Simulation summary

- NbGe<sub>2</sub>O<sub>6</sub> (space group P-31m, #162): DFT (r2SCAN) (remark: doubtful: a missing or small moment may come from starting with too little spin, or none) C33 344.8 GPa, C44 156.1 GPa
- Al<sub>2</sub>In<sub>4</sub>P<sub>5</sub>As (space group P3m1, #156), +1.6% biaxial strain in the (0001) plane: GFN1-xTB (tight binding) strain energy 4.471 meV/atom, average in-plane stress (tensile positive) 1.786 GPa